crystal  space group  system  method  Cr–N nearest-neighbour bond length for charge -1 [Å]  off-center displacement of Cr (charge state -1) [Å]  Cr–N nearest-neighbour bond length for charge -2 [Å]  off-center displacement of Cr (charge state -2) [Å]  Cr–N nearest-neighbour bond length for charge -4 [Å]  off-center displacement of Cr (charge state -4) [Å]
orthorhombic Si2CN4 (silicon carbodiimide nitride)  Aea2  Cr_Si center  DD-RSH-CAM  1.93  0.24  2.02  0.34  2.04  0.60